Q: What does PBE give for ZnSnTeSe in R3m?
A: The θ_D^el is 195.1 K.

Q: What does PET-OMat-S (machine-learned potential) give for In4As3Sb in Amm2?
A: The θ_D^el is 215.2 K.